Calculated properties

non-crystalline SnO2, reaction Sn-O + HCl → Sn-Cl + H-O of one molecule with one Sn-O bond, scission of a representative 2.07 Å bond, with 5 O around the attacked tin and 3 Sn around the leaving oxygen, whose other bonds lie 113° and 128° from it by PBE0-D3(BJ) on r2SCAN+rVV10 geometries (remark: a learned potential made the glass) -> calculated HOMO–LUMO gap at Γ of the initial molecule-free cell 2.87 eV
non-crystalline InGaZnO4, reaction Ga-O + CH3OH → Ga-OCH3 + H-O of one molecule with one Ga-O bond, single 1.84 Å bond picked for low TS energy, attacked Ga 4-fold coordinated by O, leaving O 3-fold coordinated by Ga with its other bonds at 114° and 152° to this one by PBE0-D3(BJ) on r2SCAN+rVV10 geometries (remark: a learned potential made the glass) -> calculated HOMO–LUMO gap at Γ of the initial molecule-free cell 3.34 eV, calculated zone-centre energy gap of the cell before the neighbouring molecule reacts 3.47 eV
amorphous SiBCN with 8% H (modelled as Si28B24N54C8H10), reaction B-N + HBr → B-Br + H-N of one molecule with one B-N bond, at one 1.45 Å bond picked for a low transition state, with the attacked B bonded to 3 N, and the leaving N to 1 H and 2 B at angles of 104° and 118° to the bond by PBE0-D3(BJ) on r2SCAN+rVV10 geometries (remark: the glass is a bond-switching model; this glass's gap and easiest reactions may be those of defects; the molecule splits at another bond first; the attacked bond doesn't fully break) -> calculated Eg (supercell, Γ, product state) 4.12 eV
non-crystalline Zr2Al2O7, reaction Al-O + H2 → Al-H + H-O of one molecule with one Al-O bond, at one 1.81 Å bond of the attacked AlO5 unit, selected for low transition-state energy, the leaving O bound to 1 Al and 2 Zr at 101° and 125° from the bond by PBE0-D3(BJ) on r2SCAN+rVV10 geometries (remark: a learned potential made the glass) -> calculated HOMO–LUMO gap at Γ of the initial molecule-free cell 5.81 eV, calculated zone-centre energy gap of the cell before the neighbouring molecule reacts 5.80 eV
non-crystalline Hf2Si2O5N2, reaction Hf-O + NH3 → Hf-NH2 + H-O of one molecule with one Hf-O bond, one bond selected for low ETS, r = 2.02 Å, CN(attacked Hf) = 6 O, CN(leaving O) = 2 Hf, θ(Hf–O–Hf) = 104° by PBE0-D3(BJ) on r2SCAN+rVV10 geometries (remark: a learned potential made the glass) -> calculated HOMO–LUMO gap at Γ of the initial molecule-free cell 4.85 eV, calculated zone-centre energy gap of the cell before the neighbouring molecule reacts 4.99 eV, calculated transition-state band gap at Γ 4.99 eV, calculated Eg (supercell, Γ, product state) 5.01 eV
non-crystalline La2O3, reaction La-O + H2 → La-H + H-O of one molecule with one La-O bond, single representative site, r(La–O) = 2.31 Å, 5 O on the attacked La, 4 La on the leaving O, angles to the bond 98°/103°/124° by PBE0-D3(BJ) on r2SCAN+rVV10 geometries (remark: a learned potential made the glass) -> calculated HOMO–LUMO gap at Γ of the initial molecule-free cell 5.51 eV, calculated zone-centre energy gap of the cell before the neighbouring molecule reacts 5.63 eV
non-crystalline La2Si2O7, reaction La-O + HBr → La-Br + H-O of one molecule with one La-O bond, attack at La 9-fold coordinated by O, leaving O 3-fold coordinated by La at 95° and 138° to the reacting bond, one 2.64 Å bond chosen for low product energy by PBE0-D3(BJ) on r2SCAN+rVV10 geometries (remark: a learned potential made the glass) -> calculated HOMO–LUMO gap at Γ of the initial molecule-free cell 6.68 eV
non-crystalline As2Se3, reaction Se-Se + HCl → Se-Cl + H-Se of one molecule with one Se-Se bond, representative 2.33 Å Se–Se bond, attacked Se with 1 Se + 1 As neighbours, leaving Se with 1 Se + 1 As at 108° to the bond by PBE0-D3(BJ) on r2SCAN+rVV10 geometries (remark: a learned potential made the glass; the highest of 2 saddles; a higher saddle may lie on the way) -> calculated transition-state band gap at Γ 2.37 eV
non-crystalline Al3O3N, reaction Al-O + H2 → Al-H + H-O of one molecule with one Al-O bond, one 1.74 Å Al-O bond singled out for a low TS, attacked Al center bearing 3 O and 1 N, outgoing O attached to 3 Al with its other bonds 117° and 126° from the one that breaks by r2SCAN+rVV10 (remark: a learned potential made the glass; the attacked bond doesn't fully break) -> calculated transition-state band gap at Γ 4.05 eV, calculated Eg (supercell, Γ, product state) 3.84 eV
amorphous Si-O-C network in which 9% of the atoms are C and none are H (model stoichiometry Si42C10O64), reaction Si-C + CH3OH → Si-OCH3 + H-C of one molecule with one Si-C bond, attack at Si bearing 2 O and 2 C, at one 2.05 Å bond selected for a low-energy TS, leaving C attached to 4 Si with its other bonds at 100°, 101° and 113° to this one by PBE0-D3(BJ) on r2SCAN+rVV10 geometries (remark: the glass is a bond-switching model) -> calculated HOMO–LUMO gap at Γ of the initial molecule-free cell 6.71 eV, calculated zone-centre energy gap of the cell before the neighbouring molecule reacts 6.19 eV, calculated transition-state band gap at Γ 5.61 eV, calculated Eg (supercell, Γ, product state) 6.63 eV
densified SiO2 glass, reaction Si-O + NH3 → Si-NH2 + H-O of one molecule with one Si-O bond, for one representative 1.61 Å Si–O bond, attacked Si coordinated by 4 O, leaving O by 2 Si, Si–O–Si angle 148° by PBE0-D3(BJ) on r2SCAN+rVV10 geometries (remark: the glass is a bond-switching model) -> calculated HOMO–LUMO gap at Γ of the initial molecule-free cell 8.19 eV, calculated zone-centre energy gap of the cell before the neighbouring molecule reacts 6.25 eV, calculated Eg (supercell, Γ, product state) 7.67 eV
amorphous silicon nitride with excess silicon and 13 at.% incorporated H (SiN:H, simulated as Si52N56H16), reaction Si-H + NH3 → Si-NH2 + H2 of one molecule with one Si-H bond, at one 1.48 Å bond picked as typical, with the attacked Si bonded to H at 1.48, N at 1.75, N at 1.76 and Si at 2.25 Å, and the leaving H to 1 Si by r2SCAN+rVV10 (remark: the glass is a bond-switching model) -> calculated HOMO–LUMO gap at Γ of the initial molecule-free cell 2.65 eV, calculated zone-centre energy gap of the cell before the neighbouring molecule reacts 2.65 eV, calculated transition-state band gap at Γ 2.61 eV, calculated Eg (supercell, Γ, product state) 2.70 eV